First-principles data

[r2SCAN ΔSCF] alpha-aluminum oxide [R3̄c], lanthanum–carbon defect pair (La_Al–C_O), charge 0, atom: O with 1 C at 1.71 Å and 4 Al at 1.83 to 2.20 Å, 1.7 Å from the defect (remark: such values missed their lab check): O 1s core-level shift (CLS) referenced to the ideal bulk crystal = 0.33 eV, O 1s BE shift due to initial-state effects, relative to the perfect lattice = 1.16 eV, final-state relaxation contribution to the O 1s BE shift from the perfect-lattice value = -0.83 eV
[HSE06 ΔSCF on r2SCAN geometries] amorphous Ga-Zn oxide (Ga:Zn = 2:1), O atom (neighbours Ga at 1.86 Å (which has 4 O), Ga at 1.90 Å (3 O), Ga at 1.92 Å (4 O); 2.38 Å from the defect) at an O vacancy holding one H (charge +1; as H on metal; the missing O was bonded to 2 Ga and 2 Zn; nearest metals Ga at 1.7 Å, Ga at 2.2 Å, Zn at 2.5 Å, Zn at 2.5 Å and Zn at 2.9 Å) (remark: not checked against measurements; a learned potential made the glass; without the cell's charged background, about 0.2 eV higher per unit of positive charge): O 1s chemical shift in binding energy, referenced to the average of all O sites in the defect-free film = 0.38 eV
[HSE06 ΔSCF on r2SCAN geometries] amorphous InGaZnO₄ with a low mass density of 5.24 g cm⁻³, O atom (of those within 4 Å) whose 1s level changes most at an O vacancy (charge 0) (remark: not checked against measurements; a learned potential made the glass; some sites aren't minima in HSE06; some sites include a lasting rearrangement of the glass): mean O 1s core-level binding-energy shift over the 8 sites bonded to 1 In, 1 Ga and 1 Zn (relative to the O mean in the defect-free film) = -0.38 eV
[PBEsol ΔSCF on r2SCAN+rVV10 geometries] HfO₂(1̄11) (monoclinic, fluorinated, F coverage 18.3 nm⁻²), O atom (bonded to C, and to Hf of the surface) of intact adsorbed EtCOOH, surface concentration Γ = 0.76 nm⁻² (remark: not checked against measurements; the surface is metastable, as it has a lower form; a bond of the surface opens): EB(O 1s) minus EB of O bonded to C in gaseous EtCOOH = 1.04 eV
[LAK ΔSCF on r2SCAN geometries] amorphous 2:3:1 indium-gallium-zinc oxide, O atom (neighbours Ga at 1.86 Å (which has 4 O), In at 2.13 Å (5 O), In at 2.14 Å (6 O); 3.25 Å from the defect) at an O vacancy (charge +2; the missing O was bonded to 2 In and 1 Ga; nearest metals In at 2.1 Å, In at 2.4 Å, Ga at 2.8 Å, Ga at 3.1 Å and Zn at 3.3 Å) (remark: not checked against measurements; a learned potential made the glass; includes a lasting rearrangement of the glass; without the cell's charged background, about 0.2 eV higher per unit of positive charge): O 1s chemical shift in binding energy, referenced to the average of all O sites in the defect-free film = -0.44 eV
[LAK ΔSCF on r2SCAN geometries] amorphous HfO₂ layer between (110)-oriented tungsten electrodes with an additional 6.2 oxygen atoms per square nanometre, O atom (bonded to 3 W at 2.06 to 2.35 Å and 1 Hf at 2.06 Å; 2.6 Å from the defect's centre; 1.4 Å outside the electrode's outer plane) at interstitial O (1.3 Å outside the electrode's outer plane) in a stack (remark: atoms' shifts narrowly missed their lab check; one small model of the interface; the stack has a lower, rebuilt form; includes a wider rearrangement of the stack): defect-induced shift in the O 1s binding energy of the same atom = 0.52 eV
[r2SCAN ΔSCF] amorphous In-Ga-Zn oxide (In:Ga:Zn = 1:2:1), O atom (neighbours Ga at 1.82 Å (which has 4 O), Ga at 1.94 Å (5 O), In at 2.05 Å (5 O)), defect-free, quenched sample 7 (remark: not checked against measurements; a learned potential made the glass): O 1s chemical shift in binding energy, referenced to the average of all O sites in the defect-free film = -0.14 eV
[PBEsol ΔSCF on HSE06 geometries] amorphous InGaZnO₄ with an amorphous SiO₂ overlayer (model #2), O atom (bonded to 3 Si at 1.77 to 1.78 Å; 2.0 Å from the defect's centre; 5.9 Å into the amorphous SiO2 from the interface) at an O vacancy (charge +2; 5.7 Å into the amorphous SiO2 from the interface) in a stack (remark: atoms' shifts narrowly missed their lab check; one small model of the interface; atoms move off their sites): defect-induced shift in the O 1s binding energy of the same atom = 3.41 eV, O 1s chemical shift due to initial-state effects, relative to the same atom in the defect-free system = 3.79 eV, core-hole screening contribution to the O 1s shift with respect to the same atom in the absence of the defect = -0.38 eV